- O adsorbed on clean Al(110), coverage 13.3 nm⁻², 0.90 nm^2 surface supercell: r²SCAN+rVV10 (remark: a rebuilt layer, which a real surface needn't reach; from a provisional projection) mean ICOHP of the intact back bonds to Al before the modification (lifted surface Al bonded to 4 O of the added atoms) -2.41 eV, mean ICOHP of the intact back bonds to Al after the modification (lifted surface Al bonded to 4 O of the added atoms) -0.70 eV